- alpha-cristobalite SiO2 (101) surface, single silanol coverage 4.9 /nm², reaction O-H* + Ru(EtCp)(dmpd) → O-Ru(dmpd)* + EtCpH (first ligand exchange; dmpd = 2,4-dimethylpentadienyl), 1.63 nm² surface cell: transition-state theory on r2SCAN+rVV10 (remark: this method missed its lab check on barriers; the products lie above the transition state) log10 of the rate constant of crossing the barrier in s⁻¹ (from the adsorbed state, 100 °C) -10.5, log10 of the rate constant of crossing the barrier in s⁻¹ (from the adsorbed state, 200 °C) -5.6, log10 of the rate constant of crossing the barrier in s⁻¹ (from the adsorbed state, 300 °C) -2.4, log10 of the rate constant of crossing the barrier in s⁻¹ (from the adsorbed state, 400 °C) -0.2
- clean Si(111)-2×2 with adatoms, reaction Si2H6(g) → Si2H5* + H* (dissociative adsorption; Si2H5 goes to the Si rest atom and H to the Si adatom) at an adatom and the nearest rest atom (bare Si and bare Si), 1.54 nm² cell: transition-state theory on rev-vdW-DF2//r2SCAN+rVV10 (remark: r2SCAN+rVV10 missed its lab check on barriers; a lower path may exist) log10 of the rate constant of crossing the barrier in s⁻¹ (from the adsorbed state, 800 °C) 9.3, log10 of the rate constant of crossing the barrier in s⁻¹ (from the adsorbed state, 1000 °C) 9.7
- clean Ge(001)-(2×1), reaction Si (second layer) + Ge (top layer) → Si (top layer) + Ge (second layer) (direct exchange between the top two layers; the two bonded atoms swap places directly, with no adatom or vacancy to help), 2.56 nm² surface cell: transition-state theory on RPBE//r2SCAN+rVV10 (remark: not checked against measurements) log10 of the rate constant of crossing the barrier in s⁻¹ (300 °C) 1.2, log10 of the rate constant of crossing the barrier in s⁻¹ (400 °C) 3.1, log10 of the rate constant of crossing the barrier in s⁻¹ (500 °C) 4.4
- otherwise H-covered 4H-SiC(000-1), reaction PH2* → PH* + H* (decomposition of an adsorbed fragment; the group's H moves to a surface C atom that is two bonds from its site) at two neighbouring top atoms (C-PH2 and bare C), 0.98 nm² surface cell: transition-state theory on HSE06-D3(BJ)//r2SCAN+rVV10 with a ωB97M-V cluster correction (remark: r2SCAN+rVV10 missed its lab check on barriers) log10 of the rate constant of crossing the barrier in s⁻¹ (1100 °C) 10.6, log10 of the rate constant of crossing the barrier in s⁻¹ (1350 °C) 10.9, log10 of the rate constant of crossing the barrier in s⁻¹ (1600 °C) 11.2